Calculated properties

Calculations on TaAu (P4/nmm) ([100] axis strained by +2.4%, remaining dimensions unchanged) with DFT-PBEsol yield a lowest optical-branch frequency at the BZ center (negative for an imaginary mode) of 41.70 cm-1.